{"compound": "(010)-oriented La2CP surface", "space_group": "P1", "system": "terminated by P over 2 La and CP and, on the other side, terminated by 2 La over CP", "method": "r²SCAN", "mean surface energy [J/m²]": 0.90, "mean tensile surface stress averaged over directions [N/m]": 0.7}
{"compound": "barium iridium oxide Ba7Ir6O19", "space_group": "C2/m", "system": "(111)-oriented surface, terminated by O over Ba and, on the other side, terminated by Ba over O", "method": "r²SCAN", "mean surface energy [J/m²]": 0.83, "mean tensile surface stress averaged over directions [N/m]": 1.0}
{"compound": "Li2AgPb intermetallic", "space_group": "F-43m", "system": "(111)-oriented surface, terminated by a half-occupied layer of Li over Li and Pb and, on the other side, terminated by a half-occupied layer of Li over Ag", "method": "r²SCAN", "mean surface energy [J/m²]": 0.68, "mean tensile surface stress averaged over directions [N/m]": -0.1}
{"compound": "(130)-oriented ordered PbZr0.2Ti0.8O3 surface", "space_group": "Cmm2", "system": "terminated by PbO over O and, on the other side, terminated by O over TiO", "method": "r²SCAN", "mean surface energy [J/m²]": 0.99, "mean tensile surface stress averaged over directions [N/m]": 0.9}
{"compound": "LiEu4(CN2)3I3", "space_group": "P63/mmc", "system": "(11-21) surface, ending in N over I, Eu, N, LiC2 (out of LiC3), N, Eu, I, N and Eu2I and, on the other side, ending in N over C (out of LiC3) and N", "method": "r²SCAN", "mean surface energy [J/m²]": 0.58, "mean tensile surface stress averaged over directions [N/m]": 0.0}
{"compound": "(012)-oriented C9H10AgNO2 surface", "space_group": "P21", "system": "terminated by H (out of CNH3) over CH2 (out of Ag2C3H2), a half-occupied layer of C, 2 C, CH3 (out of CH4), CH, 2 H (out of CH2), O, 2 H, CNH2 (out of CNH3) and CH and, on the other side, terminated by H (out of CNH3) over H, C (out of CH2), C, 2 H, H (out of CH4), C, OH, ONH, a half-occupied layer of C, Ag2C2 (out of Ag2C3H2), C2O, CH, CNH2 (out of CNH3) and 2 H", "method": "r²SCAN+rVV10", "mean surface energy [J/m²]": 0.17, "mean tensile surface stress averaged over directions [N/m]": 0.0}
{"compound": "CdAl4As4Se", "space_group": "R3m", "system": "(01-120) surface, ending in Se over CdAl4As4 and, on the other side, ending in CdAl4As4 over Se", "method": "r²SCAN", "mean surface energy [J/m²]": 0.75, "filled surface states above valence top [eV]": 0.29, "empty surface states below conduction bottom [eV]": 0.57, "mean tensile surface stress averaged over directions [N/m]": 0.5}
{"compound": "MgZr3PdPt2Al2", "space_group": "Amm2", "system": "(011) surface, ending in Pt over Zr, Zr, Pt and Al and, on the other side, ending in Mg over ZrAl", "method": "r²SCAN", "mean surface energy [J/m²]": 1.81, "mean tensile surface stress averaged over directions [N/m]": 1.3}
{"compound": "BaAuSn3 intermetallic", "space_group": "I4mm", "system": "(112)-oriented surface, terminated by Au over BaSn2 and, on the other side, terminated by Sn over BaSn2", "method": "r²SCAN", "mean surface energy [J/m²]": 0.48, "mean tensile surface stress averaged over directions [N/m]": 0.9}
{"compound": "(100)-oriented ordered Sn0.75Ge0.25Te surface", "space_group": "P4/mmm", "system": "terminated by Sn2Te2 over SnGeTe2 and, on the other side, terminated by SnGeTe2 over Sn2Te2", "method": "r²SCAN+rVV10", "mean surface energy [J/m²]": 0.42, "mean tensile surface stress averaged over directions [N/m]": 0.5}
{"compound": "barium scandium hafnium oxide Ba3Sc2HfO9", "space_group": "P-3m1", "system": "(0001)-oriented surface, terminated by BaO3 over Sc and, on the other side, terminated by Sc over BaO3", "method": "r²SCAN", "mean surface energy [J/m²]": 1.44, "mean tensile surface stress averaged over directions [N/m]": 0.2}
{"compound": "manganese ruthenium oxide MnRuO4", "space_group": "I41md", "system": "(101)-oriented surface, terminated by Mn over O and, on the other side, terminated by O over RuO2", "method": "r²SCAN", "mean surface energy [J/m²]": 1.76, "mean tensile surface stress averaged over directions [N/m]": -1.2}
{"compound": "copper oxide Cu2O", "space_group": "Pn-3m", "system": "(221)-oriented surface, terminated by a half-occupied layer of Cu over O", "method": "r²SCAN", "mean surface energy [J/m²]": 0.84, "mean tensile surface stress averaged over directions [N/m]": 0.7}
{"compound": "LaAgIn5 intermetallic", "space_group": "P4/mmm", "system": "(001)-oriented surface, terminated by LaIn over 2 In and, on the other side, terminated by 2 In over Ag", "method": "r²SCAN", "mean surface energy [J/m²]": 0.76, "mean tensile surface stress averaged over directions [N/m]": 1.3}
{"compound": "niobium phosphide Nb3P", "space_group": "I-4", "system": "(101)-oriented surface, terminated by a half-occupied layer of Nb over NbP and, on the other side, terminated by a half-occupied layer of Nb over P", "method": "r²SCAN", "mean surface energy [J/m²]": 2.35, "mean tensile surface stress averaged over directions [N/m]": 1.8}
{"compound": "Co2B", "space_group": "Pnma", "system": "(100) surface, ending in half a plane of Co over Co and, on the other side, ending in half a plane of Co over Co and 2 B", "method": "r²SCAN", "mean surface energy [J/m²]": 2.67, "mean tensile surface stress averaged over directions [N/m]": 3.6}
{"compound": "cobalt vanadium silicide Co2VSi", "space_group": "Fm-3m", "system": "(111)-oriented surface, terminated by V over Co and, on the other side, terminated by Co over Si", "method": "r²SCAN", "mean surface energy [J/m²]": 2.65, "mean tensile surface stress averaged over directions [N/m]": 2.6}
{"compound": "(001)-oriented Cu2GeSe3 surface", "space_group": "Cc", "system": "terminated by 2 Cu over Ge and, on the other side, terminated by 3 Se over Ge", "method": "r²SCAN", "mean surface energy [J/m²]": 0.35, "mean tensile surface stress averaged over directions [N/m]": 0.5}
{"compound": "Ni3C", "space_group": "R-3c", "system": "(01-12) surface, ending in Ni over C and, on the other side, ending in Ni over Ni and C", "method": "r²SCAN", "mean surface energy [J/m²]": 2.00, "mean tensile surface stress averaged over directions [N/m]": 1.5}
{"compound": "La6Mg5Ga intermetallic", "space_group": "Cmmm", "system": "(001)-oriented surface, terminated by 3 Mg over 3 La and, on the other side, terminated by 3 La over Mg2Ga", "method": "r²SCAN", "mean surface energy [J/m²]": 0.86, "mean tensile surface stress averaged over directions [N/m]": 1.1}
{"compound": "(100)-oriented cubic antiperovskite Na3OCl surface", "system": "terminated by NaCl over Na2O and, on the other side, terminated by Na2O over NaCl", "method": "r²SCAN", "mean surface energy [J/m²]": 0.42, "filled surface states above valence top [eV]": 0.15, "empty surface states below conduction bottom [eV]": 0.19, "mean tensile surface stress averaged over directions [N/m]": 0.6}
{"compound": "Ba2Ir2InSn3 intermetallic", "space_group": "Cm", "system": "(100)-oriented surface, terminated by Ba over InSn and, on the other side, terminated by Ba over 2 Sn", "method": "r²SCAN", "mean surface energy [J/m²]": 0.58, "mean tensile surface stress averaged over directions [N/m]": 0.3}
{"compound": "niobium silicide Nb5Si3", "space_group": "I4/mcm", "system": "(110)-oriented surface, terminated by 2 Nb over Si and, on the other side, terminated by Nb2Si2 over 2 Nb", "method": "r²SCAN", "mean surface energy [J/m²]": 2.62, "mean tensile surface stress averaged over directions [N/m]": 2.8}
{"compound": "(010)-oriented SrCaYBiO6 surface", "space_group": "P-1", "system": "terminated by O over O and SrO and, on the other side, terminated by O over O and Ca", "method": "r²SCAN", "mean surface energy [J/m²]": 1.25, "filled surface states above valence top [eV]": 0.77, "empty surface states below conduction bottom [eV]": 0.47, "mean tensile surface stress averaged over directions [N/m]": 0.2}